Calculated properties

hexagonal GaNb$_4$C$_3$ in P6$_3$/mmc, hexagonal, (0001) plane strained biaxially by +0.8% | PET-MAD-S 1.6 (machine-learned potential) | strain energy per atom: 1.654 meV per atom | average in-plane stress (tensile positive): 2.540 GPa
cubic InRhRuHf in P$\bar{4}$3m, cubic, under biaxial strain of +3% in the (111) plane, other dimensions fixed | r2SCAN | strain energy per atom: 39.19 meV per atom | average in-plane stress (tensile positive): 12.01 GPa
tetragonal Sb$_2$InSn in P4/mmm, tetragonal, (001) plane strained biaxially by -1% | PBEsol+D3(BJ)-ATM+SOC (remark: doubtful) | strain energy per atom: 3.101 meV per atom
ε-Bi2O3 in Pccn, -1% uniaxial strain along [100] | SevenNet-0+D3(BJ) (machine-learned potential) | strain energy per atom: 0.161 meV per atom | σ (uniaxial, tension positive): -0.305 GPa
La2Pd4GaAl3 in P-4m2, -3.6% uniaxial strain along [001], other dimensions held | LDA+SOC (remark: doubtful) | strain energy per atom: 11.48 meV per atom
InGa3Tl4Se8 in P3m1, +1% biaxial strain in the (0001) plane | r²SCAN+D3(BJ) | strain energy per atom: 1.338 meV per atom | average in-plane stress (tensile positive): 0.784 GPa
orthorhombic CuPtPTe$_2$ in Cmc2$_1$, orthorhombic, (100) plane strained biaxially by -1% | PET-OMat-S (machine-learned potential) | strain energy per atom: 1.876 meV per atom | average in-plane stress (tensile positive): -1.361 GPa
tetragonal MnK$_2$Cl$_4$Br$_2$ in I4/mmm, tetragonal, -1.2% [001] uniaxial strain | MACE-MPA-0 (machine-learned potential) | strain energy per atom: 0.172 meV per atom | σ (uniaxial, tension positive): -0.161 GPa
In3AuAl3Ge2 in P-62m, -2.4% biaxial strain in the (10-10) plane | HSE06 (remark: doubtful) | strain energy per atom: 6.299 meV per atom
WMo2S2Te4 in P3m1, +2% uniaxial strain along [11-20], other dimensions held | vdW-DF2 | strain energy per atom: 3.404 meV per atom | σ (uniaxial, tension positive): 2.144 GPa
tetragonal ordered PbS$_{0.25}$Te$_{0.75}$ in P4/mmm, tetragonal, +2% [001] uniaxial strain | optPBE-vdW | strain energy per atom: 4.124 meV per atom | σ (uniaxial, tension positive): 1.882 GPa
rhombohedral ordered MgZr$_{0.5}$Ti$_{0.5}$O$_3$ in R3, rhombohedral, (11$\bar{2}$0) plane strained biaxially by +2% | rigid-ion Morse (force field) | strain energy per atom: 9.041 meV per atom | average in-plane stress (tensile positive): 6.393 GPa
MnCo2Sn in Fm-3m, +1.5% biaxial strain in the (111) plane, other dimensions held | MACE-MPA-0 (machine-learned potential) | strain energy per atom: 7.340 meV per atom | average in-plane stress (tensile positive): 5.609 GPa
rhombohedral AlGa$_6$As$_6$Sb in R3m, rhombohedral, (11$\bar{2}$0) plane strained biaxially by -3% | PET-OMat-S+D3(BJ) (machine-learned potential) | strain energy per atom: 18.06 meV per atom | average in-plane stress (tensile positive): -4.131 GPa
Cd3ZnS2Te2 in R3m, -0.5% biaxial strain in the (0001) plane | optB88-vdW | strain energy per atom: 0.384 meV per atom | average in-plane stress (tensile positive): -0.422 GPa
tetragonal PbO, uniaxially strained by +2% along [110], zero transverse strain | LDA | strain energy per atom: 3.433 meV per atom | σ (uniaxial, tension positive): 2.885 GPa
Nb3Au in Pm-3n, -0.75% uniaxial strain along [001] | PET-OMat-S (machine-learned potential) | strain energy per atom: 0.601 meV per atom | σ (uniaxial, tension positive): -1.444 GPa
cubic Si in Ia$\bar{3}$, cubic, uniaxially strained by +3% along [110], zero transverse strain | TM | strain energy per atom: 8.908 meV per atom | σ (uniaxial, tension positive): 5.249 GPa
tetragonal BiYO$_4$ in I4$_1$/amd, tetragonal, (001) plane strained biaxially by -2.4% | PET-OMat-S (machine-learned potential) | strain energy per atom: 10.26 meV per atom | average in-plane stress (tensile positive): -4.327 GPa
monoclinic BiO$_2$ in C2/c, monoclinic, under biaxial strain of +3% in the (100) plane, other dimensions fixed | r2SCAN (remark: doubtful: two programs disagree under PBEsol) | strain energy per atom: 15.64 meV per atom
Li4SiGeS6 in Cm, +1.5% biaxial strain in the (001) plane | r2SCAN | strain energy per atom: 2.020 meV per atom | average in-plane stress (tensile positive): 1.158 GPa
tetragonal ordered GaAs$_{0.4}$Sb$_{0.6}$ in I$\bar{4}$m2, tetragonal, +2.4% [110] uniaxial strain | GAM | strain energy per atom: 2.770 meV per atom | σ (uniaxial, tension positive): 1.442 GPa
tetragonal LaOSe₂Te in P4/nmm, no. 129, +2.25% biaxial strain in the (001) plane, other dimensions held | PBEsol (remark: doubtful) | strain energy per atom: 13.41 meV per atom
eta2-AlCu in C2/m, +2.25% biaxial strain in the (001) plane | r2SCAN (remark: doubtful) | strain energy per atom: 9.828 meV per atom